[r²SCAN] substitutional C on an O site near the amorphous Al₂O₃/amorphous In₃GaZn₂O₈ interface, 5.3 Å into the a-In₃GaZn₂O₈ from interface 1 (remark: one site in one model; shallow levels aren't counted; includes a wider rearrangement of the stack): only stable charge state within the gap of amorphous In₃GaZn₂O₈ = 6 e
[ωB97M-V//ωB97X-D3(BJ)] gaseous Co(EtCp)(OH)⁻, anion of: (ethylcyclopentadienyl)(hydroxo)cobalt: spin degeneracy of the electronic ground state = 3
[TASK on r²SCAN+rVV10 geometries] ferroelectric orthorhombic (Pca2_1) HfO₂(001) sandwiched between short-circuited Si-terminated WSi₂(001) electrodes, 8 cation planes thick, tetragonal WSi2 strained to fit the film, abrupt single-domain model, polarization counted from cubic fluorite (remark: the same calculation in r2SCAN+rVV10 missed its lab check; includes any change in the interface's bonding): Φ_n(P away from electrode) − Φ_n(P toward electrode) = -1.07 eV
[HSE06 ΔSCF on r²SCAN geometries] amorphous mixed oxide of indium, gallium and zinc in the atomic proportions 1:3:2, Ga atom (neighbours O at 1.86, 1.87 and 1.89 Å; H at 1.53 Å; nearest metal Zn at 2.86 Å; 1.53 Å from the defect) at an O vacancy holding one H (charge -1; as H on metal; the missing O was bonded to 2 Ga and 1 Zn; nearest metals Ga at 1.6 Å, Zn at 1.7 Å, Ga at 1.9 Å, Ga at 2.9 Å and Zn at 3.4 Å) (remark: not checked against measurements; a learned potential made the glass; it may ionize in a larger cell; metals trap two of the electrons, and in HSE06 such forms are almost never as stable as charge +1; without the cell's charged background, about 0.2 eV higher per unit of positive charge): ΔE_B(Ga 2p) with respect to the pristine-film Ga average = -0.33 eV